Calculated properties

S/Al(110) (single adatom) was studied in r2SCAN+rVV10, where its nearest-neighbour distance to Al at the saddle point for the most facile hop equals 2.34 angstrom, its adatom height at the transition state of the easiest hop, relative to the clean surface's outermost atom equals 1.05 angstrom, its QTAIM (Bader) charge at the saddle point of the lowest-barrier hop equals -1.63 e and its magnitude of the Hirshfeld atomic spin population N↑ − N↓ of the adatom at the easiest hop's saddle point equals 0.00 Bohr magnetons.